Calculated properties

Formula, Symmetry, System, Method, Remark, Result
monoclinic gallium oxide, -, "(V_Ga–Ge_Ga) defect complex, in its lowest form at each charge", r2SCAN meta-GGA, not checked against measurements, relaxation volume (charge 0) -6.5 Å³
atomic oxygen adsorbed as a layer on Al-terminated Al3Ti(110), -, 1.4 nm² cell, optB88-vdW//rev-vdW-DF2, not checked against measurements; lies above a mixture of thinner and denser layers in rev-vdW-DF2, "mean formation energy per adsorbate (2.1 per nm², against O2(g)) -4.46 eV; mean formation energy per adsorbate (4.3 per nm², against O2(g)) -4.34 eV; mean formation energy per adsorbate (6.4 per nm², against O2(g)) -4.32 eV"
gas-phase dissociative electron attachment e⁻ + HfCpMe2 → HfCpMe⁻ + CH3, -, -, r²SCAN-D4//ωB97X-D3(BJ), not checked against measurements, thermochemical threshold energy at 0 K 2.60 eV
a-InGaZnO4 (cooling rate 270 K/ps), -, "Zn atom (neighbours O at 1.87, 1.87, 2.07 and 2.08 Å; H at 1.85 Å; nearest metal Zn at 2.81 Å; 1.85 Å from the defect) at interstitial H (charge 0; as H on metal; nearest metals Zn at 1.7 Å, Zn at 1.9 Å, In at 2.7 Å, Ga at 2.9 Å and Ga at 3.1 Å)", LAK on r²SCAN geometries, a learned potential made the glass; the structure isn't a minimum in HSE06; the isotropic part lacks core polarization; this form is never the stable one in HSE06, isotropic ⁶⁷Zn hyperfine coupling -47.3 MHz; principal ⁶⁷Zn hyperfine value (smallest in size) -31.9 MHz; principal ⁶⁷Zn hyperfine value (middle in size) -40.4 MHz; principal ⁶⁷Zn hyperfine value (largest in size) -69.5 MHz
"deposition of MoSi2(s) from MoF6(g) and 7/4 Si2H6(g), releasing 3/2 SiF4(g) and 21/4 H2(g)", -, -, r²SCAN+rVV10//rev-vdW-DF2, "this method missed its lab check, putting depositions too far uphill", electronic reaction energy -8.82 eV; reaction free energy with each gas at 1 bar (200 °C) -10.80 eV; reaction free energy with each gas at 1 bar (300 °C) -11.18 eV; reaction free energy with each gas at 1 bar (400 °C) -11.56 eV
reaction Ru(hfac)2(CO)* → Ru(hfac)(CO)* + hfac* on Ru(0001), -, hfac: hexafluoroacetylacetonate, r²SCAN+rVV10//rev-vdW-DF2, this method puts whole depositions too far uphill, reaction energy (each species adsorbed separately) 0.18 eV
"Me-amd* + SiI* formation from SiIN(C(CH3)(NCH3))(CH3)* on (111)-oriented, Si-terminated CoSi2", -, "Me-amd: N,N'-dimethylacetamidinate", r²SCAN+rVV10//rev-vdW-DF2, the same calculation in rev-vdW-DF2 missed its lab check, activation barrier from the adsorbed reactant 1.12 eV
diamond cubic silicon, -, "point defect Pt_Si, charge -1, spin 1/2, about C1 symmetry, nucleus: Si with 4 Si at 2.35 to 2.36 Å, 3.73 Å from the atom with the most spin", DD-PBE0 on HSE06 geometries, not the lowest state that a search found; the ground state is unsure; the isotropic part lacks core polarization, isotropic ²⁹Si hyperfine coupling a -30.0 MHz; axial ²⁹Si hyperfine coupling b (A∥ = a + 2b) -3.29 MHz
free-standing (001) slab of antipolar orthorhombic (Pbca) HfO2 with 2 cation layers, -, "indexed on a 10.0 × 5.2 × 5.0 Å cell, bare", HSE06 on r²SCAN+rVV10 geometries, "not checked against measurements; the film left that phase as it relaxed, and what it became depends on the search; the k-mesh can miss a band edge", ionisation energy (mean of both faces) 8.33 eV; electron affinity (mean of both faces) 2.40 eV; theoretical band gap (counting any surface states) 5.92 eV
zinc blende indium arsenide, "F-43m, #216", "point defect Si_i, charge +2", HSE06 hybrid DFT, -, on-site force constant of Si (in any direction) 5.3 eV/Å²
"bare TiN(100) vs. a-Al2O3, σ(OH) = 7.2 nm⁻²", -, "initial uptake of MoO2Cl2 after the inhibitor 1,2,4-triazole (100 Pa; a layer with a one-molecule gap in each cell wherever it stays), precursor at 10 Pa", transition-state theory on optB88-vdW//r²SCAN+rVV10 (no better than guessing on published processes), "r2SCAN+rVV10 missed its lab check on sticking probabilities; first steps on ideal surfaces, not a film's selectivity; one patch of a glass that a learned potential made; the limits are for a further step that takes 1 s or no time; the slab has a lower form; this approach missed its lab check on selectivity", lower limit of log10 of the uptake rate on TiN(100) over that on Al2O3 (250 °C) -2.1; upper limit of log10 of the uptake rate on TiN(100) over that on Al2O3 (250 °C) 0.0
Si-H oxidation of SiH2F-H by HO2⁻(aq), -, "3 further explicit waters, etchant at 1 mol/L, multistep oxidation", ωB97M-V/SMD//B3LYP-D4, "this method missed its lab check; probably too high, as this functional overestimates saddles with a long O-O bond", "Gibbs energy of the second transition state relative to the separated reactants (H-O forms, Si-H breaks, O-O breaks and H transfer, 25 °C) 37.2 kJ/mol"
dissociation of an adsorbed C6 chain into CCCCC* and C* on the Al-terminated Al3Ta(110) surface, -, chain-C6: a chain of bare carbon atoms, harmonic transition-state theory on rev-vdW-DF2, this method missed its lab check on barriers, "log10 of the forward rate constant in s⁻¹ (200 °C) -1.5; log10 of the forward rate constant in s⁻¹ (300 °C) 0.9; log10 of the forward rate constant in s⁻¹ (400 °C) 2.6; log10 of the backward rate constant in s⁻¹ (300 °C, per site at unit coverages) 8.0"
amorphous SiO2 surface bearing 1.4 free OH groups per square nanometer, -, "etch step (*O)3SiF + HCl(g) → (*O)2SiClF + *OH (HCl breaking the Si-O back bond), at the Si that starts bonded to F at 1.58, O at 1.63, O at 1.63 and O at 1.65 Å, whose 1.65 Å bond breaks, 1.45 nm² cell", RPBE//r²SCAN+rVV10, "not checked against measurements; one patch of a glass that a learned potential made; one site of one small amorphous model; the surface is metastable, as it has a lower form", adsorption energy before reaction (negative if bound) 0.16 eV
K single atom on free-standing 1L 1H-MoS2 with three S column vacancies about one ring, -, where it lands, r²SCAN+rVV10, -, Bader charge of K 0.88 e; Hirshfeld moment of K 0.00 μB; net spin moment 1 μB; shortest K-S distance 3.35 Å; shortest K-Mo distance 3.63 Å
SiH4 on unpassivated NiO(100), -, "coverage 0.73 per nm², intact", r²SCAN+rVV10, no Hubbard U, deformation energy of the surface 0.48 eV; deformation energy of the adsorbate 2.55 eV; interaction energy of the deformed adsorbate and surface -3.89 eV; nonlocal dispersion term of the adsorption energy -0.26 eV; zero-point energy change on adsorption 0.07 eV; highest harmonic wavenumber of the adsorbate 2150 cm-1
amorphous SiO_x network with stoichiometry x = 1.5 (represented by Si44O66), -, "one H2 molecule, at one cell's bottleneck, in a ring of 8 Si and 7 O atoms, centred 1.86 Å from the nearest atom of the undisturbed glass, closest contact H to O 2.23 Å", r²SCAN+rVV10, the glass is a bond-switching model, length of the hop over the barrier 3.1 Å; largest net move of an atom of the glass in the hop over the barrier 0.3 Å; barrier of that single hop from its shallower side (at coarser settings) 0.41 eV; barrier of that single hop from its deeper side (at coarser settings) 0.41 eV
amorphous indium zinc oxide with an atomic In:Zn ratio of 1:5, -, "Zn atom (bonded to 4 O; 3.73 Å from the defect) at an O vacancy holding two H (charge 0; as two H on metals; the missing O was bonded to 3 In; nearest metals In at 2.0 Å, In at 2.3 Å, In at 2.8 Å, Zn at 3.5 Å and Zn at 3.6 Å)", r2SCAN meta-GGA, such values missed their lab check; a learned potential made the glass, quadrupole coupling C_Q of ⁶⁷Zn -17.2 MHz; field-gradient asymmetry η 0.42
wurtzite InN, P63mc, interstitial F, HSE06 hybrid DFT, an unsure finite-size correction; a lower state may be missing; may be too deep; a charge may not be stable; a less sure level; this method missed its lab check, transition level above valence band (+1/0) 0.09 eV; transition level below conduction band (+1/0) 0.58 eV
4H-silicon carbide, -, "point defect W_Si, 4H polytype, charge +1, spin 1/2, on the quasi-cubic site of Si, about Cs symmetry, nucleus: W with 4 C at 1.98 to 2.01 Å, part of the defect and with the most spin", HSE06 hybrid DFT, "transition-metal guests' couplings missed their lab check; much of the isotropic part may be the PAW potential's error; the PAW potential made test molecules' isotropic parts too large; the orbital term is left out, and may be large; the isotropic part lacks core polarization; in a test radical the isotropic part was over 25% off the all-electron value", principal ¹⁸³W hyperfine value (smallest in size) -42.1 MHz; principal ¹⁸³W hyperfine value (middle in size) -107 MHz; principal ¹⁸³W hyperfine value (largest in size) -127 MHz
CPV3, "Cmcm, #63", "r2SCAN structure, axes a < c < b", PBEsol + Boltzmann transport with a constant mean free path, the same calculation in r2SCAN missed its lab check; so anisotropic that a polycrystal's value can lie far from the mean, apparent carrier density from the size of the mean Hall coefficient at 295 K 3.65 ×10²² cm⁻³; Hall mobility at 295 K per nm of mean free path 1.52 cm²/(V s)
gas-phase reaction GaMe2(NEtMe) → GaHMe2 + MeN=CHMe, -, -, r²SCAN-D4//PBE0-D3(BJ), not checked against measurements, activation enthalpy at 298 K (one step) 133.0 kJ/mol
ZrN (zirconium nitride), "Fm-3m, #225", "vacancies created by randomly removing Zr atoms, 12.0 per 100 lattice sites, or 24% of the Zr sites, atoms at rest, averaged over directions", PBEsol + Kubo-Greenwood, "not checked against measurements; the cells have too few levels near the Fermi level for a sure extrapolation; the true value may be far higher, owing to localization; it may even be an insulator", residual resistivity 1590 μΩ cm; residual resistivity per defect concentration 130 μΩ cm per % of sites
PH adsorbed on δ-Ni2Si(100) (b < a < c setting) with Ni termination, -, -, rev-vdW-DF2, -, shortest bond from adsorbate P to surface Ni 2.20 Å; shortest bond from adsorbate P to surface Si 2.81 Å; P-H bond length within the adsorbate 1.44 Å